Calculated properties

compound & symmetry & system & expt. & functional & remark & result \\
\hline
SiC: 4H-SiC with 2 Al and 1 C added, and 3 Si removed, in charge state −2, structure 86b194 & - & - & - & our DFT code (PBEsol) & - & total energy change from the initial state -0.37 eV \\
BaNiAs & P63/mmc & (10-12) surface, no spin & - & GGA-PBE & - & E_vac − EF 3.10 eV \\
BCNTm₂ & I4mm, No. 107 & - & - & r²SCAN & - & E_form -1.02 eV per atom \\
niobium-doped WS₂ with a dopant concentration of 10^20.5 cm⁻³, annealed at 425 °C after growth at 1100 °C, an anion share of 0.3 and a hydrogen partial pressure of 10^−3.5 bar & - & - & - & our DFT code (r2SCAN) & hydrogen from H2 or its compound with the anion, whichever gives it the lower chemical potential & decimal logarithm of the hole number density per cubic centimetre 20.50; solid solubility as log10(atoms/cm³) 20.57; chemical-potential supersaturation -0.0495 eV \\
Au₂Lu & I4/mmm, No. 139 & NM calculation & - & r2SCAN+rVV10 & - & density ρ 16.19 g/cc; cohesive energy Ec 4.99 eV per atom; Fermi-level density of states 0.31 per eV per atom \\
Ni₂P₂ScTa & Pmn2₁, No. 31 & - & - & r²SCAN & - & density ρ 8.52 g/cc; signed distance to the hull of all other phases (positive above) 44 meV per atom; cohesive energy Ec 5.69 eV per atom; Fermi-level density of states 0.41 per eV per atom \\
Al₄Th & I4/mmm, No. 139 & - & - & r²SCAN & - & density ρ 5.57 g/cc; signed distance to the hull of all other phases (positive above) 59 meV per atom; cohesive energy Ec 4.35 eV per atom; Fermi-level density of states 0.52 per eV per atom \\
Br₆ClHf₂ (001) surface & P1̄, No. 2 & against: TiO2 & - & band alignment (HSE06, as a correction to r2SCAN+rVV10) & - & electron barrier height Φe from rutile-phase TiO₂ at the lowest-energy face calculated with HSE06 0.98 eV; HSE06 valence band offset Ev(rutile TiO₂) − Ev(material) -3.25 eV; HSE06 minimum band offset relative to rutile TiO₂ -3.25 eV \\
alpha-Dy₂S₃ & - & - & - & r²SCAN & - & signed distance to the hull of all other phases (positive above) 14 meV per atom \\
KBe2F5 & P321 & - & - & r²SCAN & - & mean atomic volume 13.2 Å³ per atom \\
HKSSi & Pnma, No. 62 & - & - & r2SCAN+rVV10 & - & mean atomic volume 21.7 Å³ per atom \\
PbRh₃Sc₂ (001) surface & P4/mmm, No. 123 & another termination & - & r2SCAN+rVV10 & - & surface energy per unit area 1.31 J/m^2 \\
Ca3H2F4 & P-3m1 & - & - & r2SCAN+rVV10 & - & mean atomic volume 13.2 Å³ per atom \\
Si₆V₇W₃ & P6̄2m, No. 189 & - & - & r²SCAN & - & density ρ 8.42 g/cc; signed distance to the hull of all other phases (positive above) 14 meV per atom; cohesive energy Ec 5.79 eV per atom; Fermi-level density of states 0.52 per eV per atom \\
AsF₆Li (101) surface & P4₂/m, No. 84 & - & - & r2SCAN+rVV10 & - & VBM depth below vacuum 10.95 eV \\
RbSnCl3 & Pnma & - & - & r2SCAN+rVV10 & - & EST (hole) 1.17 eV; position of the hole polaron level relative to the valence band edge 2.64 eV \\
EuTiN2 & Pmmn & - & - & r²SCAN & - & density ρ 6.85 g/cc; signed distance to the hull of all other phases (positive above) -138 meV per atom; cohesive energy Ec 5.77 eV per atom; Fermi-level density of states 0.26 per eV per atom \\
GaNi₅Sb₃ & P6̄m2, No. 187 & - & - & r²SCAN & - & total magnetic moment per atom 0.00 Bohr magnetons per atom \\
chalcopyrite ZnSiAs2 & I-42d & - & smallest direct gap = 2.13 eV (chalcopyrite, 300 K, A transition, pseudodirect material), density = 4.69 g/cm³ (chalcopyrite, pycnometric) & HSE06+D3 & - & calculated Eg^dir 1.70 eV; density ρ 4.86 g/cc; signed distance to the hull of all other phases (positive above) -101 meV per atom \\
InRhTb & P6̄2m, No. 189 & - & - & r²SCAN & 4f moments left out & total magnetic moment per atom 0.00 Bohr magnetons per atom \\
AcAl₂ & P4/nmm, No. 129 & interstitial H (Hᵢ) & - & r²SCAN & - & binding energy Eb of one inserted H atom 0.91 eV; relaxation volume Ω_rel of an interstitial hydrogen atom -0.1 Å^3; difference in total cell magnetic moment (with minus without one interstitial H atom) -1.07 μ_B \\
F|Si5|H at +3% strain with 16×10¹² electrons per cm² & - & - & - & Quantum ESPRESSO (PBE, charged gate) & - & Stark shift ΔEg 11 meV \\
Rb2BeGeO4 & I-4 & - & - & r²SCAN & - & mean atomic volume 14.3 Å³ per atom \\
BrSSc & Pmmn, No. 59 & - & - & rev-vdW-DF2 & - & E_form -1.93 eV per atom \\
HfO2: polar orthorhombic HfO2 with 1 N, 1 Ti and 1 H added, and 1 Hf and 2 O removed, in charge state +2, structure 110c19 & - & - & - & our DFT code (PBEsol) & - & total energy change from the initial state -0.74 eV \\
Br|Si3|H at −2% strain with 25×10¹² electrons per cm² & - & - & - & Quantum ESPRESSO (PBE, charged gate) & - & Stark shift ΔEg 30 meV; VG 1.92 V; capacitance-equivalent thickness t_CET 1.37 nm \\
sodium-doped SnS with a dopant concentration of 10^18.15 cm⁻³, annealed at 275 °C after growth at 325 °C, an anion share of 1 and a hydrogen partial pressure of 10^−2.5 bar & - & - & - & VASP (PBEsol with hybrid band edges) & hydrogen from H2 or its compound with the anion, whichever gives it the lower chemical potential; an upper limit & log₁₀ of the concentration of compensating charges in cm⁻³ 12 \\
F₃Rh & R3̄c, No. 167 & - & - & an optimally tuned hybrid (PBE-based, with a spin-orbit correction) & - & calculated difference between the minimum direct gap and the fundamental gap with the optimally tuned hybrid functional 0.10 eV \\
In₂Se₂₄Sm₁₁Tl₁₁ & P3̄m1, No. 164 & - & - & HSE06 & 4f levels left out & calculated band gap 0.52 eV \\
CdGa₂S₄ (102) surface & I4̄, No. 82 & - & - & r2SCAN+rVV10 & - & semilocal ionisation potential IP = E_vac − EV 6.98 eV; electron affinity Eea calculated with a semilocal XC functional 4.15 eV \\
CaHO₄P & Cc, No. 9 & - & CaHO4P (monetite, P-1): density = 2.929 g/cm³ (298 K) & r²SCAN & - & density ρ 2.95 g/cc; cohesive energy Ec 5.29 eV per atom \\
LaRh (010) surface & Cmcm, No. 63 & - & - & r2SCAN+rVV10 & - & E_vac − EF 2.85 eV \\